First-principles data

Within HSE06 hybrid DFT, a complex of cadmium replacing gallium and manganese replacing gallium in wurtzite gallium nitride (charge -1, spin 2, about Cs symmetry, nucleus: Ga with 4 N at 1.92 to 1.96 Å, 3.2 Å from the atom with the most spin, mean of 2 alike) (remark: the isotropic part lacks core polarization) is found to have an isotropic ⁶⁹Ga hyperfine coupling a of 12.8 MHz and an axial ⁶⁹Ga hyperfine coupling b (A∥ = a + 2b) of 0.90 MHz.